Computed values

Task: estimate the r2SCAN meta-GGA result for a Zn atom (bonded to 4 O; 2.33 Å from the defect) at interstitial H (charge -1; as a hydroxyl; nearest metals Zn at 2.2 Å, Zn at 2.3 Å, Zn at 2.3 Å, Zn at 2.4 Å and Zn at 2.5 Å) in amorphous Ga-Zn oxide (Ga:Zn = 1:5) (remark: not checked against measurements; a learned potential made the glass; it may ionize in a larger cell; metals trap two of the electrons, and in HSE06 such forms are almost never as stable as charge +1; without the cell's charged background, about 0.2 eV higher per unit of positive charge; with the core hole its sign may differ).
Answer: initial-state ΔBE(Zn 1s) vs. the Zn mean in the defect-free film -0.08 eV and initial-state Zn 1s core-level shift (CLS) from the same atom's binding energy in the pristine structure 0.38 eV

Q: What does r2SCAN meta-GGA give for a Zn atom (bonded to 4 O; to 5 O without the defect; 2.32 Å from the defect) at an O vacancy (charge 0; the missing O was bonded to 3 In and 1 Zn; nearest metals In at 1.9 Å, Zn at 2.3 Å, In at 2.4 Å, In at 2.5 Å and Zn at 2.8 Å) in amorphous In-Ga-Zn oxide (In:Ga:Zn = 2:1:3) (remark: not checked against measurements; a learned potential made the glass; it may ionize in a larger cell; with the core hole its sign may differ)?
A: The initial-state ΔBE(Zn 1s) vs. the Zn mean in the defect-free film is 0.28 eV and the initial-state Zn 1s core-level shift (CLS) from the same atom's binding energy in the pristine structure is 0.48 eV.